| Crystal | Symmetry | System | Theory | Remark | Result |
|---|---|---|---|---|---|
| Cl_O in a-InGaZnO$_4$ | - | - | HSE06 | a learned potential made the glass; not checked against measurements; some of its traps are shallow in r2SCAN, and may ionise in a larger cell | standard deviation over sites of the transition level (+1/-1) 0.47 eV |
| hexagonal gallium nitride | - | $\mathrm{Al_{Ga}}$-$\mathrm{Mn_{Ga}}$ associate, charge -1, spin 5/2, about C1 symmetry, nucleus: Mn with 4 N at 2.07 to 2.08 Å, part of the defect and with the most spin | HSE06 | transition-metal guests' couplings missed their lab check; the orbital term is left out, and may be large | isotropic ⁵⁵Mn hyperfine coupling a -108 MHz; axial ⁵⁵Mn hyperfine coupling b (A∥ = a + 2b) 0.24 MHz |
| hydroxylated (0001) slab of wurtzite ZnO (bridging OH: 5.6 nm⁻²) | - | surface Zn atom (bonded to 4 O, and to F of the adsorbate; 1.2 Å below the adsorbate-free surface's top heavy atom) beside intact adsorbed BF3, coverage 0.92 × 10¹⁴ cm⁻² | PBEsol ΔSCF on r2SCAN+rVV10 geometries | its lab check passed, but had no case like this; the slab has an unscreened polarization field; the slab's own field lowers the top's lines by roughly 0.2 eV against the substrate's; a bond of the surface opens | core-level Zn 2p3/2 binding-energy shift (relative to the substrate's own line) 0.39 eV |
| 4H-SiC | P63mc | F on C's site next to Si on C's site, 4H polytype, charge +3, on the C site with 4 Si at 1.89 Å, atom: F with 2 Si at 1.81 to 1.99 Å, part of the defect | PBEsol ΔSCF on r2SCAN geometries | such values missed their lab check, which had only other elements | core-level F 1s binding-energy shift (relative to F on C's site at charge +1) 0.99 eV |
| titanium diffusion along the (11$\bar{2}$1)[1$\bar{1}$00] symmetric tilt grain boundary in hexagonal close-packed ruthenium | - | - | RPBE | the same calculation in r2SCAN missed its lab check | activation energy including any defect formation (along [1-100]) 3.03 eV; activation energy including any defect formation (along [11-2-6]) 3.05 eV; activation energy in the easiest direction minus the bulk's -1.69 eV; activation energy in the easiest direction minus the bulk's, plus the segregation energy -2.08 eV |
| amorphous indium-zinc oxide (1:2 In:Zn) | - | O atom (bonded to 3 In and 1 Zn; 3.25 Å from the defect) at interstitial H (charge +1; as a hydroxyl; nearest metals Zn at 2.4 Å, Zn at 2.4 Å, Zn at 2.5 Å, Zn at 2.6 Å and In at 2.8 Å) | r2SCAN | such values missed their lab check; a learned potential made the glass | quadrupole coupling C_Q of ¹⁷O -2.21 MHz; field-gradient asymmetry η 0.73 |
| Mo-site S substitution at the coincidence interface joining tetragonal MoSi$_2$(110) to O-terminated α-quartz-type SiO$_2$(0001) | - | solute on an Mo site 1.3 Å from the interface, one per 1.59 nm², 9:7 cell match, 19° rotation, SiO$_2$ strain 4.4% and 4% | r2SCAN | not checked against measurements; an idealized interface, with no sites tried inside the SiO2; the partner has distorted | segregation energy from a substitutional site in bulk MoSi2 (negative if bound) -6.41 eV |
| amorphous indium-zinc oxide (1:1 In:Zn) | - | In atom (bonded to 5 O; 2.60 Å from the defect) at interstitial H (charge +1; as a hydroxyl; nearest metals In at 2.6 Å, Zn at 2.6 Å, In at 2.6 Å, In at 2.7 Å and In at 3.2 Å) | r2SCAN | not checked against measurements; a learned potential made the glass; without the cell's charged background, about 0.2 eV higher per unit of positive charge; with the core hole its sign may differ | initial-state In 1s binding-energy shift (relative to its element's mean in the defect-free film) 0.44 eV; initial-state In 1s binding-energy shift (relative to the same atom without the defect) 0.13 eV |
| Pt2Si | I4/mmm | free-standing 2.96 nm thick (101) film, 27 atomic layers, both faces Pt-terminated and cut 0.82 Å above the next Si layer, 300 K, current along [010] | PBEsol on rescaled r2SCAN geometries | not checked against measurements | ballistic conductance per width (Fermi level shifted by -0.2 eV) 16.0 G₀/nm; ballistic conductance per width (Fermi level shifted by -0.1 eV) 15.3 G₀/nm; ballistic conductance per width (Fermi level shifted by +0.1 eV) 15.6 G₀/nm; ballistic conductance per width (Fermi level shifted by +0.2 eV) 15.6 G₀/nm |
| cleavage of Si$_2$H$_6$* into SiH$_3$SiH$_2$* and H* on CoSi(100) with Co/Si termination and 1.9 preadsorbed Cp per nm² | - | A = 1.56 nm² | harmonic transition-state theory on RPBE//rev-vdW-DF2 | it may split as it lands | log10 of the forward rate constant in s⁻¹ (200 °C) 10.9; log10 of the forward rate constant in s⁻¹ (300 °C) 11.3; log10 of the forward rate constant in s⁻¹ (400 °C) 11.6 |
| BeTe (beryllium telluride) | F$\bar{4}$3m | (111)[1$\bar{1}$0] shear loading, all other σ$_{ij}$ = 0 | r2SCAN | - | volume change (at 38.5% shear strain) -1.3 %; volume change (at 40.2% shear strain) -1.0 % |
| Ni monomer on Zr(0001) | - | - | PBEsol | the same calculation in r2SCAN+rVV10 missed its lab check on barriers; the adatom is metastable, as it's lower once it enters or rearranges the surface | hopping diffusion barrier in the easiest direction 0.244 eV |
| β-Si$_3$N$_4$(0001) with 6.0 NH$_2$/nm² and 6.0 NH/nm² | - | band of the C-C stretch of CH bonded to two C and Ru (the lower in wavenumber of 2 such; one mode per cell) at the reacting site after the step N-H* + RuCp2 → N-Ru(C5H5)* + CpH, simulation cell of 1.5 nm² | r2SCAN+rVV10 | the product may have lower forms | mean length of the stretching bonds 1.433 Å; Cartesian force constant between the bond's two atoms (along the bond) 27.7 eV/Å²; share of the named motion in the band 76 % |
| wurtzite beryllium oxide | P6$_3$mc | $\mathrm{Cd_{Be}}$ | HSE06 | - | distance from the Cd atom to its nearest neighbour, O (charge -2) 2.17 Å; displacement of the Cd atom from the lattice site (charge -2) 0.12 Å |
| HfSi$_2$ (hafnium disilicide) | Cmcm | suspended (110)-oriented film, 1.18 nm in thickness,, 20-layer slab, Si-terminated on both sides, outermost Si–Si interlayer spacing 0.38 Å before relaxation, transport along [1$\bar{1}$0] at 300 K | RPBE on rescaled r2SCAN geometries | not checked against measurements | ballistic conductance per width (Fermi level shifted by -0.2 eV) 3.37 G₀/nm; ballistic conductance per width (Fermi level shifted by -0.1 eV) 3.16 G₀/nm; ballistic conductance per width (Fermi level shifted by +0.1 eV) 3.80 G₀/nm; ballistic conductance per width (Fermi level shifted by +0.2 eV) 3.47 G₀/nm |
| an intermediate of the gas-phase insertion TiCl4 + SiHCl → Ti(SiHCl2)Cl3 | - | singlet, with both the old and the new bonds, off the path | ωB97M-V//ωB97X-D3(BJ) | not checked against measurements | enthalpy at 298 K relative to the separated reactants -73.3 kJ/mol |
| beta-Ga$_2$O$_3$ (010) (clean surface) | - | surface Ga atom (bonded to 3 O, and to Cl of the adsorbate; 0.1 Å above the adsorbate-free surface's top heavy atom; Ga-O 1.82 to 1.91 Å, Ga-adsorbate Cl 2.22 Å) beside reacted HfCl4 (split into Cl3Hf (on Ga and O) and Cl (on Ga)), coverage 0.73 × 10¹⁴ cm⁻² | r2SCAN ΔSCF on r2SCAN+rVV10 geometries | its lab check passed, but had no case like this; the surface is metastable, as it has a lower form; its calibration, in a metal, may not carry over; other products may be lower | core-level Ga 2p3/2 binding energy (from the vacuum level of the adsorbate-free surface, calibrated to one measured line) 1123.81 eV |
| amorphous SiO$_2$ with 4.1 × 10¹⁴ F atoms/cm² | - | etch step (*O)SiF3 + CF2(g) → SiF3-CF2-*O (CF2 inserting into the Si-O back bond; once the site has reacted with 2 HF), r(Si–F) 1.56, 1.57 and 1.57 Å, r(Si–O) 1.60 Å in the initial state, scission of the 1.60 Å bond, 1.45 nm² cell | r2SCAN+rVV10 | one patch of a glass that a learned potential made; one site of one small amorphous model; the surface is metastable, as it has a lower form | length of the new Si-C bond in the product 1.90 Å; length of the new O-C bond in the product 1.36 Å |
| AlF$_3$(ads) → AlF$_2$(ads) + F(ads) on Al-terminated NiAl(100) | - | - | harmonic transition-state theory on RPBE//rev-vdW-DF2 | - | log10 of the forward rate constant in s⁻¹ (200 °C) 8.9; log10 of the forward rate constant in s⁻¹ (300 °C) 9.6; log10 of the forward rate constant in s⁻¹ (400 °C) 10.2; log10 of the backward rate constant in s⁻¹ (300 °C, per site at unit coverages) 8.6; log10 of the reaction probability per collision from the gas (300 °C) 0.0 |
| C (carbon) | Fd$\bar{3}$m | $\mathrm{Ni_{i}}$, net charge: +1, unpaired electrons: 1, free-carrier scattering omitted | r2SCAN + T-matrix and Boltzmann transport | this method missed its lab check on dopants that give free carriers; leaves out scattering by the defect's spin or reorientation; may not be converged in the phonon mesh; rough, as its electronic state depends on the k-points; rough, as an atom is too loosely held to be harmonic | lattice thermal conductivity at 300 K (1e17 defects/cm³) 2310 W/(m K); lattice thermal conductivity at 300 K (1e18 defects/cm³) 2070 W/(m K); lattice thermal conductivity at 300 K (1e19 defects/cm³) 1170 W/(m K); lattice thermal conductivity at 300 K (1e20 defects/cm³) 324 W/(m K) |
| MgZn7Se8 | F-43m | Rh on Mg's site, an ordered alloy, in the growth that favours it most, with chemical potentials relative to the elements of -0.02 eV for Rh and -2.1 eV for Mg | r2SCAN with HSE06 band edges | not checked against measurements | formation energy with Fermi level at valence band top (charge +2) 0.67 eV; formation energy with Fermi level at valence band top (charge +1) 0.85 eV; formation energy with Fermi level at valence band top (charge 0) 1.47 eV; formation energy with Fermi level at valence band top (charge -1) 3.61 eV; formation energy with Fermi level at valence band top (charge -2) 6.95 eV; formation energy with Fermi level in mid gap 1.47 eV |
| antipolar orthorhombic (Pbca) Hf0.5Zr0.5O2 with Ca on 6.25% of the cation sites and Ta on 12.5% of the cation sites | - | stress-free, one quasi-random Hf13Zr13Ta4Ca2O64 cell | HSE06 on r2SCAN+rVV10 geometries | not checked against measurements | highest filled level relative to the polar Pca21 phase's (aligned at the anions) 0.12 eV; lowest empty level relative to the polar Pca21 phase's (aligned at the anions) -0.13 eV |
| α-Al2O3 | R-3c | Ge on Al's site next to Si on Al's site, in its lowest form at each charge | HSE06 | not checked against measurements | lowest principal value of the elastic dipole (positive if it expands the crystal) (charge 0) 10.1 eV; middle principal value of the elastic dipole (positive if it expands the crystal) (charge 0) 15.6 eV; highest principal value of the elastic dipole (positive if it expands the crystal) (charge 0) 15.6 eV |
| Cl-doped wurtzite CdSe (P6₃mc) with 6.25% of the Se sites replaced by Cl (1.1×10²¹ cm⁻³) | - | periodic dopant array, charge state q = 0, cell fixed to the undoped r2SCAN+rVV10 lattice, no SOC | LAK on r2SCAN geometries | not checked against measurements | shift of the valence band edge on doping (aligned at the host's cores) -0.056 eV; spectral weight kept by the valence band edge 86 %; share of the valence band edge on Cl 0.3 %; shift of the conduction band edge on doping (aligned at the host's cores) -0.169 eV; spectral weight kept by the conduction band edge 97 %; share of the conduction band edge on Cl 2.4 % |
| slab model of the monoclinic Hf$_{0.5}$Zr$_{0.5}$O$_2$ ($\bar{1}$11) surface (P21/c, free-standing, 6 cation layers) | - | plane-by-plane Hf–Zr alternation, no passivation, In_Hf ×2 and V_O ×1 per 44 Å², dopants in the outermost cation plane | one-shot HSE06 on r2SCAN+rVV10 orbitals and geometries | not checked against measurements; the k-mesh can miss a band edge | ionisation energy (face near the dopants) 7.00 eV; ionisation energy (far face) 7.59 eV; electron affinity (face near the dopants) 2.99 eV; electron affinity (far face) 3.57 eV; theoretical band gap (counting any surface states) 4.01 eV |
| H substituting for one Si atom at a depth of 4.2 Å in Si-terminated RhSi(011) (MnP structure) | - | b < a < c, H at the edge of the vacancy, including the vacancy formation energy | rev-vdW-DF2 | - | height of H above the clean surface's top atoms -4.29 Å; displacement of H from the lattice site 0.99 Å; distance from H to the nearest Rh 1.83 Å; Bader charge of H -0.15 e; largest displacement of a host atom 0.27 Å |
| gadolinium-doped tetragonal HfO$_2$ (space group P42/nmc) with Gd on 6.25% of its cation sites and compensating vacancies on 1.56% of its O sites | - | in-plane cell vectors of the polar phase's (111) plane scaled by +1% biaxial strain, own orientation of lowest energy, one special quasi-random Hf$_{30}$Gd$_2$O$_{63}$ cell | r2SCAN+rVV10 | this method missed its lab check; the tetragonal cell is distorted, and is tetragonal only on average | energy relative to the polar Pca21 film 28.4 meV per formula unit |
| pristine aluminum (111) substrate | - | Cl atom (in Cl4W; bonded to W; one of 2 alike) of the adsorbed product of the step WCl5 → WCl4* + Cl*, coverage 0.91 × 10¹⁴ cm⁻² | PBEsol ΔSCF on r2SCAN+rVV10 geometries | its lab check passed, but had no case like this; the product may have lower forms | core-level Cl 2p3/2 binding energy (from the Fermi level, calibrated to one measured line) 198.31 eV |
| aqueous cleavage of the Ti-N bond of Ti(OOH)(OH)2-NHTi(OH)3 (a cluster model of titanium nitride in peroxide) by HF | - | 3 added explicit waters, c(etchant) = 1 mol/L, via initial addition of the new group to the metal | LC-ωPBE-D3(BJ)/SMD//B3LYP-D4 | this method missed its lab check; the change with temperature is unreliable; the metal has fewer neighbors than in many solids, so may react far more easily than its film; the metal may hold too few waters; ωB97M-V's barriers on metals are below measured ones; forms with a further bridge, which can be much lower, were left out | log10 of the Eyring rate per bond in s⁻¹ (80 °C, 1 mol/L of etchant) 8.9 |
| ZrS$_2$ (zirconium disulfide) | P$\bar{3}$m1 | mode I cleavage on (10$\bar{1}$0), 1T polytype, cleaved between atomic planes 1.06 Å apart, S-terminated on both sides | r2SCAN+rVV10 | - | traction (at a rigid opening of 0.15 Å) 8.30 GPa; traction (at a rigid opening of 0.3 Å) 12.7 GPa; traction (at a rigid opening of 0.45 Å) 14.4 GPa; traction (at a rigid opening of 0.53 Å) 14.6 GPa; traction (at a rigid opening of 0.6 Å) 14.5 GPa; traction (at a rigid opening of 0.8 Å) 13.1 GPa |
| amorphous indium-zinc oxide (1:3 In:Zn) | - | Zn atom (neighbours O at 1.94, 1.96, 2.03 and 2.19 Å; nearest metal Zn at 3.08 Å; 7.52 Å from the defect) at an O vacancy holding one H (charge 0; as H on metal; the missing O was bonded to 2 In and 2 Zn; nearest metals In at 2.0 Å, Zn at 2.1 Å, Zn at 2.3 Å, In at 2.6 Å and Zn at 2.7 Å) | LAK on r2SCAN geometries | not checked against measurements; a learned potential made the glass; it may ionize in a larger cell; the isotropic part lacks core polarization; this form is never the stable one in HSE06 | isotropic ⁶⁷Zn hyperfine coupling 16.2 MHz; principal ⁶⁷Zn hyperfine value (smallest in size) 15.3 MHz; principal ⁶⁷Zn hyperfine value (middle in size) 15.7 MHz; principal ⁶⁷Zn hyperfine value (largest in size) 17.7 MHz |
| Si$_{0.5}$Ge$_{0.5}$(100)-(2×1), with one F on each dimer atom | - | etch step (*Ge)(*GeF)(*Si)SiF + F(g) → (*Ge)(*GeF)SiF2 + *Si• (F• breaking the Si-Si back bond), site with one Si atom initially bonded to one F (1.59 Å), one Si (2.36 Å) and two Ge (2.39, 2.47 Å), 1.22 nm² surface cell | HSE06-D3(BJ)//r2SCAN+rVV10 | this method missed its lab check on barriers; a barrierless path may exist; its electronic state is in doubt; one random arrangement of the alloy; semilocal DFT tends to lower or remove radicals' barriers; the etchant has already bound at the start; the saddle may be that of another motion | activation barrier (from the start of the path) 0.36 eV; transition-state energy (relative to the separated reactants) -2.31 eV |